{"compound": "CH3NCH adsorbed on the Al/Ru-terminated RuAl(110) surface", "method": "rev-vdW-DF2", "net Bader charge on the adsorbate [e]": -0.84, "work function change on adsorption (one adsorbate per 1.01 nm²) [eV]": -0.51, "highest harmonic wavenumber of the adsorbate [cm-1]": 3001}
{"compound": "iridium monosilicide", "space_group": "Pnma", "system": "vanadium diffusion by exchange with a vacancy, on Ir's site, paired with a vacancy of Ir, axes b < a < c", "method": "r²SCAN", "remark": "this method missed its lab check; an upper bound", "activation energy of diffusion at a fixed vacancy concentration [eV]": 3.06}
{"compound": "AuAl2", "space_group": "Fm-3m", "system": "Ca migration by the vacancy mechanism, on Al's site, paired with a vacancy of Al", "method": "r²SCAN", "remark": "this method missed its lab check; may not be converged with the cell's size", "activation energy of diffusion at a fixed vacancy concentration [eV]": 0.48}
{"compound": "monoclinic hafnium oxide", "system": "hydrogen-yttrium pair (H_i–Y_Hf), charge -1, spin 1/2, about C1 symmetry", "method": "PBEsol on HSE06 geometries", "remark": "this charge is never the stable one", "net spin on all the H atoms [electrons]": 0.01, "net spin on all the Hf atoms [electrons]": 0.62, "net spin on all the O atoms [electrons]": 0.36, "net spin on all the Y atoms [electrons]": 0.00}
{"compound": "vanadium nitride", "space_group": "P-6m2", "system": "gold-on-vanadium substitution (Au_V)", "method": "RPBE on r2SCAN geometries", "remark": "not checked against measurements", "solution energy (against bulk Au and bulk V) [eV]": 7.20}
{"compound": "zircon-type ZrSiO4", "system": "phosphorus-lanthanum pair (P_Si–La_Zr), charge -2, C1 symmetry", "method": "RPBE at r2SCAN's lattice", "mean distance from P to 3 O neighbours (for the defect's P) [Å]": 1.580}
{"compound": "non-crystalline In–Ga–Zn oxide with [In]:[Ga]:[Zn] = 5:1:6", "system": "O atom (bonded to 1 In, 1 Ga and 1 Zn; 2.90 Å from the defect) at an O vacancy holding one H (charge -1; as H on metal; the missing O was bonded to 2 In and 1 Ga; nearest metals Ga at 1.6 Å, In at 1.7 Å, In at 2.4 Å, Zn at 3.3 Å and Zn at 3.7 Å)", "method": "r²SCAN", "remark": "not checked against measurements; a learned potential made the glass; it may ionize in a larger cell; metals trap two of the electrons, and in HSE06 such forms are almost never as stable as charge +1; without the cell's charged background, about 0.2 eV higher per unit of positive charge; with the core hole its sign may differ", "initial-state O 1s binding-energy shift (relative to its element's mean in the defect-free film) [eV]": -0.14, "initial-state O 1s binding-energy shift (relative to the same atom without the defect) [eV]": 0.10}
{"compound": "wurtzite aluminum nitride", "space_group": "P6_3mc", "system": "potassium-on-aluminum substitution (K_Al), net spin 1 μB at charge -1 and 0 μB at charge -2", "method": "HISS", "mass-weighted displacement ΔQ between the charge states (-1/-2) [amu^½ Å]": 1.83, "largest displacement of an atom between the charge states (-1/-2) [Å]": 0.19}
{"compound": "gaseous Sc(NMe2)2(OH)", "system": "name: bis(dimethylamido)(hydroxo)scandium", "method": "ωB97M-V//ωB97X-D3(BJ)", "remark": "not checked against measurements", "vertical ionization energy [eV]": 7.73, "adiabatic ionization energy [eV]": 7.15, "adiabatic electron affinity [eV]": 0.13, "anion vertical detachment energy [eV]": 0.42}
{"compound": "the reaction Ru(CH2CHCHCH2)(PhEt)* → Ru(CH2CHCHCH)(PhEt)* + H* on Ru(10-15) precovered with 5.9 O per nm²", "system": "1.69 nm² cell, PhEt: ethylbenzene", "method": "rev-vdW-DF2", "remark": "the layer rearranges into a higher form than its reference, and a lower one may exist; the search may have missed a lower arrangement of the layer", "C-H distance in the transition state (breaking bond) [Å]": 1.46, "magnitude of the transition state's imaginary frequency (rigid slab) [cm-1]": 723, "net Bader charge on the adsorbate in the transition state [e]": -0.29, "zero-point correction to the forward barrier [eV]": -0.16}
{"compound": "H_i in a-In-Zn-O (In:Zn = 2:1)", "system": "168-atom sample no. 3", "method": "DD-PBE0 + transition-state theory with r2SCAN prefactors", "remark": "a learned potential made the glass; the activation energy is too high, to judge by measurements", "log10 of the diffusivity's Arrhenius prefactor in cm²/s (charge +1, 100 to 400 °C)": -1.7}
{"compound": "pre-reactive complex for the protonolysis reaction TiCl4 + CH3CH2OH → Ti(CH3CH2O)Cl3 + HCl in the gas phase", "system": "singlet", "method": "PW6B95-D3(BJ)//ωB97X-D3(BJ)", "remark": "not checked against measurements", "enthalpy at 298 K relative to the separated reactants [kJ/mol]": -49.1}